Task: estimate the r2SCAN meta-GGA result for Sr3Lu2Fe2Nb2As2N6S [I4/mmm].
Answer: formation enthalpy -1.4 eV atom⁻¹

Task: estimate the r2SCAN meta-GGA result for Ga3O4 [C2/m, No. 12].
Answer: formation enthalpy -1.9 eV atom⁻¹